Simulation summary

isolated neutral As–Hf diatomic system, unrestricted formalism, lowest electronic state obtained; scalar-relativistic r2SCAN; 2M_S at R = 0.8 Å: 1; 2M_S at R = 0.9 Å: 3; 2M_S at R = 1 Å: 3; 2M_S at R = 1.1 Å: 3; 2M_S at R = 1.2 Å: 3; 2M_S at R = 1.8 Å: 1
isolated neutral Na–Ca diatomic system, unrestricted formalism, lowest electronic state obtained; scalar-relativistic r2SCAN; 2M_S at R = 0.125 Å: 1; 2M_S at R = 0.15 Å: 1; 2M_S at R = 0.2 Å: 1; 2M_S at R = 0.25 Å: 1; 2M_S at R = 0.3 Å: 1; 2M_S at R = 0.35 Å: 1
isolated neutral O–Ta diatomic system, unrestricted formalism, lowest electronic state obtained; scalar-relativistic MP2 (remark: unlike r2SCAN's); 2M_S at R = 0.8 Å: 3
isolated neutral Fe–Ga diatomic system, unrestricted formalism, lowest electronic state obtained; scalar-relativistic r2SCAN; 2M_S at R = 1.2 Å: 3; 2M_S at R = 1.3 Å: 3; 2M_S at R = 1.4 Å: 3; 2M_S at R = 1.5 Å: 3; 2M_S at R = 1.6 Å: 3